A phosphorus atom occupying a selenium lattice site in HgCd₂SeTe₂ in #36 (substitution level 1/6) was studied in r2SCAN, where its energy of substitution equals 1.63 eV.
Ga₄Au₄PdNi₃Pt₄ in #107 was studied in HSE06, where its DOS near EF (about ±0.4 eV) equals 0.246 states/eV per atom and its enthalpy of mixing ΔH_mix from the P4mm end members PtPdAuGa and PtNiAuGa equals 11.12 meV/atom.
Cd₄Mg₂SeS₄Te in #8 was studied in r2SCAN, where its mh* (harmonic average over directions) equals 0.521 m₀ and its enthalpy of mixing ΔH_mix from the Cm end members Mg₂Cd₄Se₅Te and Mg₂Cd₄S₅Te equals 1.419 meV/atom.
Within r2SCAN, a neutral yttrium vacancy in Y₄MgTe₅ in #87 (periodic cell with 30 atoms) is found to have a DOS near EF (about ±0.4 eV) of 0.458 states/eV per atom.